Ga2Te5 (Cmc21, orthorhombic) | r2SCAN meta-GGA (remark: doubtful: it includes the strain energy of another functional's geometry) | E_f -0.29 eV atom⁻¹
CoSb2F12 (P-1) | r2SCAN meta-GGA (remark: doubtful: it includes the strain energy of another functional's geometry) | E_f -2.42 eV atom⁻¹
Sr5CaO6 (C2/m) | GGA-PBEsol | E_f -2.83 eV atom⁻¹
CaHgBr2 (R-3m, rhombohedral) | HSE06 hybrid DFT | E_f -1.68 eV atom⁻¹
ZrSnTe4 (Cmc21, orthorhombic) | PET-MAD-S 1.6+D3(BJ) (machine-learned potential) | E_f -0.66 eV atom⁻¹
Ag3Br2Cl2 (P-1) | HSE06 hybrid DFT (remark: doubtful: it includes the strain energy of another functional's geometry) | E_f -0.45 eV atom⁻¹
MoSi3C4 (Pmm2, orthorhombic) | HSE06 hybrid DFT | E_f 0.14 eV atom⁻¹
LuGaO3 (R-3c, rhombohedral) | GGA-PBEsol | E_f -2.68 eV atom⁻¹
InSb3STe5 (Cm, monoclinic) | PET-OMAD-S+D3(BJ) (machine-learned potential) | E_f -0.19 eV atom⁻¹
Sc3HfZr2Ir6 (Cmmm, orthorhombic) | optB88-vdW (remark: doubtful: it includes the strain energy of another functional's geometry) | E_f -1.02 eV atom⁻¹
CeRuSn (C2/m, monoclinic) | HSE06 hybrid DFT (remark: doubtful: it includes the strain energy of another functional's geometry) | E_f -0.85 eV atom⁻¹
Sn2Se3 (P-3m1, trigonal) | optB88-vdW | E_f -0.36 eV atom⁻¹